First-principles data

Compound  Space group  System  Theory  Work function [eV]
Mg3Rh4Sb(0001) surface  R-3m  a half-occupied layer of Rh termination above Sb  DFT-r2SCAN  4.71
Ta4C3N  Pm-3m  (210) surface, ending in Ta2C2 over Ta2CN  DFT-r2SCAN  3.85
V7Sn  I4/mmm  (001) surface, ending in VSn over 2 V  DFT-r2SCAN  3.99
Hf3AlN(0 1 0) surface  Cmcm  a half-occupied layer of Al termination above 2 Hf  DFT-r2SCAN  4.76
Pd3In7(1 0 0) surface  Im-3m  Pd termination above Pd4In4  DFT-r2SCAN  4.21
Sr2NiO4(1 0 0) surface  Fd-3m  a half-occupied layer of Sr termination above 2 O  DFT-r2SCAN  4.61
BaSr3Ir(0 0 1) surface  P21  BaSr termination above Ir  r2SCAN+rVV10  2.49
YNiGe2(0 0 1) surface  Cmcm  YNiGe2 termination above YNiGe2  DFT-r2SCAN  4.11
K3Mn2O8  R-3m  (10-11) surface, ending in K over K and O  DFT-r2SCAN  3.18
cubic Laves phase ScIr2(1 1 0) surface  -  ScIr termination above Ir  DFT-r2SCAN  3.88
A15 V3Ir(1 1 1) surface  Pm-3n  Ir termination above 3 V  DFT-r2SCAN  4.14
Ba5Si3  P4/ncc  (100) surface, ending in Ba over Ba and Si  DFT-r2SCAN  2.09
AgCoTe4(1 0 0) surface  C2/m  Te termination above Te and AgCo  r2SCAN+rVV10  5.09
Pt4B  R-3m  (0001) surface, ending in 2 Pt over B  DFT-r2SCAN  5.51
Y5Rh4Ir  P4/mmm  (001) surface, ending in Rh over Y, Rh, Y, Rh, Y and Rh  DFT-r2SCAN  4.07
GaTi8N4(1 1 0) surface  I4/m  a half-occupied layer of Ga termination above Ti  DFT-r2SCAN  3.68